r2SCAN run on LaSc2InN (P4/mmm) (remark: doubtful: the cell and its end members may not have kept one structure) finished: mixing enthalpy with respect to Pm-3m Sc3InN and Pm-3m La3InN = 166.6 meV/atom